[PBEsol with a finer k-mesh on r²SCAN+rVV10 geometries] wurtzite Al0.67Sc0.33N(0001) thin-film capacitor with its top and bottom Pt(111) electrodes shorted together, 8 cation planes thick, ordered alloy with zigzag chains of the rarer cation, fcc Pt strained to fit the film, single domain, with 1/3 F added for each outermost cation at its top interface (remark: not checked against measurements; an interface reacted): energy difference between polarization states (up minus down) = -0.25 J/m2